Simulation summary

| compound | system | functional | remark | base-10 logarithm of the reaction probability per incident gas molecule at 300 °C, if not blocked by the layer |
|---|---|---|---|---|
| N2H4* → 2 NH2* step on Mo(110) bearing an adlayer of 7.1 NH/nm² | 1.12 nm² cell | harmonic transition-state theory on RPBE//rev-vdW-DF2 | the layer has a lower arrangement that the search missed; the search may have missed a lower arrangement of the layer; any barrier to entering the layer is left out | -4.7 |